| formula | symmetry | method | ionization potential [eV] |
|---|---|---|---|
| K2Sn2S5(110) surface | C2/c | r2SCAN+rVV10 | 5.4 |